{"compound": "bare Ru(0001)", "system": "surface Ru atom (bonded to H and 9 Ru; level with the adsorbate-free surface's top heavy atom) beside intact adsorbed (3-aminopropyl)triethoxysilane, coverage 0.63 per nm²", "method": "RPBE ΔSCF on r2SCAN+rVV10 geometries", "remark": "its lab check passed, but had no case like this", "EB(Ru 3d5/2) (EF = 0, calibrated to one experimental line) [eV]": 279.66, "Ru 3d5/2 binding energy shift relative to the substrate peak [eV]": -0.34}